[r²SCAN] Al3 Ba3 N5 in P213: bulk modulus K = 73 GPa
[r²SCAN+U+rVV10] B3 F7 N2 V2 in P312: bulk modulus K = 45 GPa
[r²SCAN] Li6 Mo1 O6 in R-3: bulk modulus K = 75 GPa
[LDA] Er7 In9 O24 in R-3: bulk modulus K = 171 GPa